Crystal & Space group & System & Theory & Remark & Result \\
\hline
α-quartz SiO2 & P3221 & As on Si's site next to interstitial O, charge 0, spin 1/2, about C1 symmetry, nucleus: O with 1 Si at 1.61 Å and 1 As at 1.75 Å, 2.4 Å from the atom with the most spin & r2SCAN on HSE06 geometries & - & quadrupole coupling eQVzz/h of ¹⁷O -7.26 MHz; net spin on the atom (in its Voronoi cell) 0.040 electrons \\
monoclinic hafnium(IV) oxide & P2$_1$/c & Cr$_{\mathrm{Hf}}$ defect, charge -2, spin 2, about C1 symmetry, nucleus: O with 2 Hf at 1.95 to 1.96 Å, 2.61 Å from the atom with the most spin & r2SCAN on HSE06 geometries & - & quadrupole coupling eQVzz/h of ¹⁷O 0.98 MHz; net spin on the atom (in its Voronoi cell) 0.027 electrons \\
wurtzite zinc monoxide & P6$_3$mc & H$_{\mathrm{i}}$–v$_{\mathrm{Zn}}$ pair, charge +1, spin 1, about Cs symmetry, nucleus: O with 4 Zn at 1.95 to 1.98 Å, 3.04 Å from the atom with the most spin, mean of 2 alike & r2SCAN on HSE06 geometries & - & quadrupole coupling eQVzz/h of ¹⁷O -0.67 MHz; net spin on the atom (in its Voronoi cell) 0.041 electrons \\
alpha-aluminum(III) oxide & - & v$_{\mathrm{Al}}$ defect, charge -2, spin 1/2, about C1 symmetry, nucleus: O with 4 Al at 1.86 to 2.04 Å, 2.5 Å from the atom with the most spin & PBEsol on HSE06 geometries & the sign means little, as η is near 1 & quadrupole coupling eQVzz/h of ¹⁷O -0.97 MHz \\